Calculated properties

ordered Sn0.8Ge0.2SSe (space group Cm), freestanding sheet, 2 layers thick / HISS+SOC / computed min. direct gap: 1.332 eV
orthorhombic calcium zirconium trioxide (space group Pnma) / DFT (PBEsol) / computed min. direct gap: 4.016 eV
Mg2Zn3SSe4 (space group R3m), (11-20) surface, 4.0 Å film / HISS / computed min. direct gap: 3.787 eV
InGa4P4Sb (space group Imm2), (100) surface, 6.0 Å film / HSE06 hybrid DFT / computed min. direct gap: 1.274 eV
CaCuAs (110) surface (space group I4_1md), 7.2 Å thick layer / r2SCAN meta-GGA / computed min. direct gap: 0.607 eV
CsBiSTe (space group R3m) / HSE06 hybrid DFT / computed min. direct gap: 2.014 eV
ordered Mg0.25Cd0.25Zn0.5Se (010) surface (space group Cm), 10.3 Å thick layer / HSE06 hybrid DFT / computed min. direct gap: 2.755 eV
ordered Si0.5Ge0.5 (001) surface (space group Fmmm), H-capped slab of thickness 14.6 Å / r2SCAN meta-GGA / computed min. direct gap: 0.798 eV
BiIn2SbTe6 (space group Pm), sheet, 1 layer / HSE06+D3 / computed min. direct gap: 1.340 eV
AsSeCl (space group C2/m), freestanding sheet, thickness 1 layer / r²SCAN+D3(BJ) / computed min. direct gap: 1.490 eV
ordered CdS0.8Se0.2 (space group I-4) / HSE06 hybrid DFT / computed min. direct gap: 1.950 eV
LaNiBi (110) surface (space group F-43m), 7.0 Å thick layer / HSE06 hybrid DFT / computed min. direct gap: 0.267 eV
NiO2 (nickel(IV) oxide) (space group R-3m) / TASK / computed min. direct gap: 1.687 eV
RhPoBr (space group C2/m), sheet, 2 layers / HSE06+D3 / computed min. direct gap: 1.857 eV
Li6UO6 (space group R-3m), (10-11) surface, 5.2 Å film / rVV10+SOC / computed min. direct gap: 1.962 eV
ordered Hg0.4Zn0.6Te (010) surface (space group Cm), 4.4 Å thick layer / HSE06 hybrid DFT / computed min. direct gap: 2.570 eV
SrPo (strontium polonide) (space group Fm-3m), (001) facet, 10.1 Å thick layer / PBEsol+SOC / computed min. direct gap: 1.020 eV
RbCl3 (space group P-1) / HSE12s (remark: doubtful: differences from other cells or methods may come from unequal k-meshes, smearings or other settings) / computed min. direct gap: 3.609 eV
PbZnSe2 (space group P6_3mc) / HSE06 hybrid DFT / computed min. direct gap: 1.860 eV
BiSF (11-20) surface (space group P6_3mc), 6.0 Å thick layer / HISS / computed min. direct gap: 3.607 eV
CsSnF2Br (space group Cm), (010) surface, 7.1 Å film / HSE12s / computed min. direct gap: 4.072 eV
SrY2Te4 (110) surface (space group Cmcm), 8.3 Å thick layer / EV93 / computed min. direct gap: 1.986 eV
Cu2HfS2Se (space group C2/m) / HSE06 hybrid DFT / computed min. direct gap: 1.877 eV
ZnGaSnSb3 (010) surface (space group Imm2), 8.9 Å thick layer / BEEF-vdW (remark: doubtful: the gap is so narrow that the bands may be crossed or inverted) / computed min. direct gap: 0.135 eV
Ba3In2Ge4 (110) surface (space group C2/m), 8.4 Å thick layer / PBEsol+D3 (remark: doubtful: the gap is so narrow that the bands may be crossed or inverted) / computed min. direct gap: 0.199 eV
MgS (magnesium monosulfide) (space group P6_3mc) / HSE06@PBE / computed min. direct gap: 4.489 eV
CsCaBr3 (cesium calcium tribromide) (space group Cmcm) / HSE12s / computed min. direct gap: 5.636 eV
HPN2 (100) surface (space group P2_12_12_1), 9.3 Å thick layer / HISS / computed min. direct gap: 4.008 eV
Na2InGaSe4 (space group I-4), (100) surface, 6.7 Å film / HSEsol / computed min. direct gap: 2.201 eV
Na2TlNbO4 (100) surface (space group I-42m), 8.8 Å thick layer / HSE06 hybrid DFT / computed min. direct gap: 3.552 eV
K2CaSn2S4 (space group C2/m), (100) surface, 19.5 Å film / HISS / computed min. direct gap: 1.929 eV
PbSn2S3 (11-20) surface (space group P-3m1), 8.2 Å thick layer / DFT (PBEsol) / computed min. direct gap: 0.971 eV